uncovered (110) face of molybdenum, surface Mo atom (bonded to H and 10 Mo, and to Si of the adsorbate; level with the adsorbate-free surface's top heavy atom; one of 2 alike) beside the adsorbed product of the step SiH2Cl2 → SiH2Cl* + Cl*, coverage 0.89 per nm²; r²SCAN on r²SCAN+rVV10 geometries (remark: the product may have lower forms); Bader charge of Mo (ground state) 0.12 e; Bader charge of Mo (with the core hole, counting its charge) -0.36 e